Computed values

Calculations on YPt4Al2 (P42/mnm) with DFT (PBE) yield a volumetric mass density of 12.66 g/cm³, a cohesion energy of 5.73 eV atom⁻¹ and an electronic DOS g(EF) of 0.37 per eV per atom.

With r2SCAN meta-GGA, we obtain for Pb₂CuF₆ (I4/mmm, tetragonal) a volumetric mass density of 8.07 g/cm³, a formation energy with respect to competing phases of 9 meV/atom, a cohesion energy of 3.95 eV atom⁻¹ and an electronic DOS g(EF) of 0.09 per eV per atom.

Experimentally, AgCNO (Cmcm) has a density of 4.107 g/cm³ (orthorhombic, single crystal, X-ray density, X-ray diffraction). With r2SCAN+D4, we obtain for AgCNO (Cmcm, orthorhombic) a volumetric mass density of 4.21 g/cm³ and a formation energy with respect to competing phases of 893 meV/atom.

Calculations on LiAgFe2Te4 (I-42m) with r2SCAN+rVV10 yield a volumetric mass density of 5.34 g/cm³ and a cohesion energy of 3.29 eV atom⁻¹.

With r2SCAN+rVV10, we obtain for TiMn₂Pt₃Sn₃ (Imm2, orthorhombic) a volumetric mass density of 10.30 g/cm³, a formation energy with respect to competing phases of 18 meV/atom, a cohesion energy of 5.16 eV atom⁻¹ and an electronic DOS g(EF) of 0.49 per eV per atom.

Calculations on CrRhTe (F-43m, cubic) with DFT (PBEsol) yield a volumetric mass density of 8.46 g/cm³ and an electronic DOS g(EF) of 0.79 per eV per atom.

With r2SCAN+rVV10, we obtain for Hg₃Au₂S₄ (Ccce, orthorhombic) a volumetric mass density of 8.27 g/cm³, a formation energy with respect to competing phases of 45 meV/atom and a cohesion energy of 2.60 eV atom⁻¹.

Calculations on LiMn₃O₄ (P-4m2, tetragonal) with r2SCAN meta-GGA yield a volumetric mass density of 5.04 g/cm³, a formation energy with respect to competing phases of 33 meV/atom, a cohesion energy of 4.84 eV atom⁻¹ and an electronic DOS g(EF) of 0.19 per eV per atom.

With r2SCAN+rVV10, we obtain for CeZnPN (R-3m, rhombohedral) a volumetric mass density of 6.11 g/cm³ and a cohesion energy of 4.79 eV atom⁻¹.

Calculations on NaBaAsO₄ (P3m1, trigonal) with r2SCAN meta-GGA yield a volumetric mass density of 4.66 g/cm³, a formation energy with respect to competing phases of 17 meV/atom and a cohesion energy of 4.73 eV atom⁻¹.

With r2SCAN meta-GGA, we obtain for Ba₄BiAsO (I4mm, tetragonal) a volumetric mass density of 5.64 g/cm³, a formation energy with respect to competing phases of -7 meV/atom and a cohesion energy of 4.05 eV atom⁻¹.

With r2SCAN meta-GGA, we obtain for Sr2ZnF6 (Cmce) a volumetric mass density of 4.90 g/cm³, a formation energy with respect to competing phases of 42 meV/atom and a cohesion energy of 4.80 eV atom⁻¹.